Q: What does r2SCAN give for Y3Pd5 in Cmcm?
A: The g(EF) is 0.35 per eV per atom.